Computed values

crystal  symmetry  system  theory  result
tetragonal BiHfNbO6 (bismuth hafnium niobium oxide)  P42nm, #102  -  r²SCAN  electron mass (in the ab plane) 3.1 m_e; electron mass (along c) 1.4 m_e
monoclinic Cs5Pb2S4 (cesium lead sulfide)  C2/m, #12  -  r²SCAN+rVV10  interband ε2 (3 eV) 2.0; interband ε2 (5 eV) 4.8
Ba2EuI6  P-62m  -  HSE  calculated band gap 2.79 eV
GeVO2  C2/m  -  r²SCAN+U  mean Bader charge (Ge) 0.66 e; mean Bader charge (V) 1.92 e; mean Bader charge (O) -1.29 e
monoclinic In2F3 (indium fluoride)  C2/m, #12  -  r²SCAN  electron effective mass 0.65 electron masses
orthorhombic intermetallic Y6Ni2Ru  Immm, #71  99Ru Mössbauer spectroscopy  r²SCAN  mean isomer shift against Ru metal -0.05 mm/s
monoclinic Cs2Ag2Se3 (cesium silver selenide)  C2/c, #15  -  r²SCAN+rVV10  nearest neighbours (Se–Se) 2.48 Å; nearest neighbours (Ag–Se) 2.49 Å; nearest neighbours (Cs–Se) 3.61 Å
monoclinic Ti3SnO8 (titanium tin oxide)  P2, #3  -  r²SCAN  gap slope with pressure 16.8 meV/GPa; calculated gap slope with log volume -3.63 eV; calculated least direct gap slope with log volume -3.14 eV; hydrostatic bulk modulus 217 GPa